Computed values

crystal, symmetry, method, result
Ag2Sn2Si3GeTe8, C2/m, SevenNet-l3i5 (machine-learned potential), VRH shear modulus G 23.00 GPa; Hill Young's modulus E_H 58.60 GPa; maximum zone-centre phonon frequency ω_max of the modelled cell 197.2 cm^-1; mixing energy relative to AgSnGe2Te4 and AgSnSi2Te4 in the P2/m structure -1.087 meV/atom; polycrystalline Poisson's ratio ν (Hill average) 0.274; polycrystalline P-wave velocity 3.438 km s⁻¹
Rh2Co5RuNi4, Cm, SevenNet-0 (machine-learned potential), VRH shear modulus G 66.82 GPa; Hill Young's modulus E_H 181.4 GPa; maximum zone-centre phonon frequency ω_max of the modelled cell 278.5 cm^-1; mixing energy relative to RhCo3Ni2 and RhRu3Ni2 in the Amm2 structure 2.104 meV/atom; polycrystalline Poisson's ratio ν (Hill average) 0.357; polycrystalline P-wave velocity 5.518 km s⁻¹
BaZrPd2Sb2, P-3m1, PET-OMAD-S (machine-learned potential), VRH shear modulus G 34.53 GPa; Hill Young's modulus E_H 89.68 GPa; C11 154.3 GPa; C12 70.92 GPa; C13 42.12 GPa; C33 87.65 GPa
Hf2ZrTi3Sn3, Amm2, MACE-MPA-0 (machine-learned potential), VRH shear modulus G 46.83 GPa; Hill Young's modulus E_H 124.1 GPa; maximum zone-centre phonon frequency ω_max of the modelled cell 238.0 cm^-1; mixing energy relative to ZrTiSn and HfTiSn in the P-62m structure 0.065 meV/atom; polycrystalline Poisson's ratio ν (Hill average) 0.325; polycrystalline P-wave velocity 4.605 km s⁻¹
CoPtCu4Al, Pm, EAM (force field), VRH shear modulus G 35.67 GPa; Hill Young's modulus E_H 97.56 GPa; maximum zone-centre phonon frequency ω_max of the modelled cell 378.0 cm^-1; mixing energy relative to Pt2Cu4Al and Co2Cu4Al in the R3m structure -40.24 meV/atom; polycrystalline Poisson's ratio ν (Hill average) 0.368; polycrystalline P-wave velocity 4.125 km s⁻¹
YTaN2O, Pnma, SevenNet-l3i5 (machine-learned potential), VRH shear modulus G 105.3 GPa; Hill Young's modulus E_H 271.0 GPa; polycrystalline Poisson's ratio ν (Hill average) 0.286; polycrystalline P-wave velocity 6.504 km s⁻¹; aggregate shear-wave velocity V_S 3.558 km s⁻¹; Debye temperature from elastic constants 508.6 K
La5Ag4Sn, P4/mmm, PET-OMat-S (machine-learned potential), VRH shear modulus G 18.03 GPa; Hill Young's modulus E_H 48.13 GPa; C11 71.71 GPa; C12 32.03 GPa; C13 40.15 GPa; C33 68.30 GPa
CdSbP, C2, PET-OMAD-S (machine-learned potential), VRH shear modulus G 18.07 GPa; Hill Young's modulus E_H 46.95 GPa; polycrystalline Poisson's ratio ν (Hill average) 0.299; polycrystalline P-wave velocity 3.329 km s⁻¹; aggregate shear-wave velocity V_S 1.783 km s⁻¹; Debye temperature from elastic constants 200.6 K
Ti4Co3, P63/m, MEAM (force field), VRH shear modulus G 64.49 GPa; Hill Young's modulus E_H 169.6 GPa; C11 233.8 GPa; C12 110.9 GPa; C13 111.0 GPa; C33 243.2 GPa
ScPtNiGa, P-6m2, MACE-MPA-0 (machine-learned potential), VRH shear modulus G 50.75 GPa; Hill Young's modulus E_H 134.7 GPa; C11 199.8 GPa; C12 108.7 GPa; C13 85.50 GPa; C33 206.4 GPa
beta-LaYbS3, -, r2SCAN, VRH shear modulus G 39.26 GPa; Hill Young's modulus E_H 101.3 GPa; polycrystalline Poisson's ratio ν (Hill average) 0.290; polycrystalline P-wave velocity 4.816 km s⁻¹; aggregate shear-wave velocity V_S 2.620 km s⁻¹; Debye temperature from elastic constants 302.9 K
Sc4Al3N7, R3m, SevenNet-0 (machine-learned potential), VRH shear modulus G 108.8 GPa; Hill Young's modulus E_H 286.2 GPa; C11 413.0 GPa; C12 206.6 GPa; C13 155.2 GPa; C33 473.3 GPa
ordered Mg0.75Zn0.25Se, P-43m, PBEsol, VRH shear modulus G 17.22 GPa; Hill Young's modulus E_H 46.47 GPa; C11 64.76 GPa; C12 44.51 GPa
RbTlIn2I4, P2/m, PBEsol, VRH shear modulus G 6.35 GPa; Hill Young's modulus E_H 16.85 GPa; polycrystalline Poisson's ratio ν (Hill average) 0.326; polycrystalline P-wave velocity 2.203 km s⁻¹; aggregate shear-wave velocity V_S 1.120 km s⁻¹; Debye temperature from elastic constants 107.4 K
MgMnIn4Se7S, Cm, PET-OMat-S (machine-learned potential), VRH shear modulus G 17.40 GPa; Hill Young's modulus E_H 46.87 GPa; maximum zone-centre phonon frequency ω_max of the modelled cell 264.9 cm^-1; mixing energy relative to MgMnIn4S8 and MgMnIn4Se8 in the R3m structure 8.217 meV/atom; polycrystalline Poisson's ratio ν (Hill average) 0.347; polycrystalline P-wave velocity 3.815 km s⁻¹
Mg3HgTe2Se2, Cmm2, PET-OMat-S (machine-learned potential), VRH shear modulus G 13.90 GPa; Hill Young's modulus E_H 37.15 GPa; maximum zone-centre phonon frequency ω_max of the modelled cell 278.4 cm^-1; mixing energy relative to Mg3HgTe4 and Mg3HgSe4 in the P-43m structure 11.89 meV/atom; polycrystalline Poisson's ratio ν (Hill average) 0.336; polycrystalline P-wave velocity 3.513 km s⁻¹
Sn5Se4, P21/c, PBEsol, VRH shear modulus G 17.87 GPa; Hill Young's modulus E_H 46.31 GPa; polycrystalline Poisson's ratio ν (Hill average) 0.296; polycrystalline P-wave velocity 3.181 km s⁻¹; aggregate shear-wave velocity V_S 1.714 km s⁻¹; Debye temperature from elastic constants 188.5 K
ordered K2.5Li0.5Sb, R-3m, MACE-MPA-0 (machine-learned potential), VRH shear modulus G 6.20 GPa; Hill Young's modulus E_H 16.31 GPa; C11 28.09 GPa; C12 12.12 GPa; C13 4.21 GPa; C33 34.47 GPa
Sn2SbTeSe3, C2, SevenNet-0 (machine-learned potential), VRH shear modulus G 7.86 GPa; Hill Young's modulus E_H 21.31 GPa; maximum zone-centre phonon frequency ω_max of the modelled cell 159.7 cm^-1; mixing energy relative to Sn2SbSe4 and Sn2SbTe4 in the Fdd2 structure -6.100 meV/atom; polycrystalline Poisson's ratio ν (Hill average) 0.356; polycrystalline P-wave velocity 2.525 km s⁻¹
NbV2Mo, P4/mmm, PET-OMAD-S (machine-learned potential), VRH shear modulus G 33.36 GPa; Hill Young's modulus E_H 94.24 GPa; C11 273.6 GPa; C12 143.1 GPa; C13 129.8 GPa; C33 263.5 GPa
LaYSc2O6, Pmn21, PBEsol, VRH shear modulus G 83.12 GPa; Hill Young's modulus E_H 214.6 GPa; polycrystalline Poisson's ratio ν (Hill average) 0.291; polycrystalline P-wave velocity 7.184 km s⁻¹; aggregate shear-wave velocity V_S 3.901 km s⁻¹
HgMoNiIr, I4/mmm, PET-OMat-S (machine-learned potential), VRH shear modulus G 67.21 GPa; Hill Young's modulus E_H 179.9 GPa; maximum zone-centre phonon frequency ω_max of the modelled cell 221.7 cm^-1; mixing energy relative to HgMoIr2 and HgMoNi2 in the P4/mmm structure -5.559 meV/atom; polycrystalline Poisson's ratio ν (Hill average) 0.338; polycrystalline P-wave velocity 4.326 km s⁻¹
BaYCuSe3, P21/m, r2SCAN, VRH shear modulus G 27.73 GPa; Hill Young's modulus E_H 69.84 GPa; polycrystalline Poisson's ratio ν (Hill average) 0.259; polycrystalline P-wave velocity 3.995 km s⁻¹; aggregate shear-wave velocity V_S 2.278 km s⁻¹; Debye temperature from elastic constants 250.4 K
SrCaY4O8, Amm2, SevenNet-0 (machine-learned potential), VRH shear modulus G 38.87 GPa; Hill Young's modulus E_H 104.3 GPa; maximum zone-centre phonon frequency ω_max of the modelled cell 575.9 cm^-1; mixing energy relative to SrY2O4 and CaY2O4 in the Cmcm structure 1.292 meV/atom; polycrystalline Poisson's ratio ν (Hill average) 0.342; polycrystalline P-wave velocity 5.768 km s⁻¹